First-principles data

Within DFT-HSE06, a neutral Ni vacancy in V7Ni in Im-3m (32-atom cell, Ni-rich) (remark: doubtful: it includes the strain energy of another functional's geometry) is found to have a defect formation energy of 2.28 eV.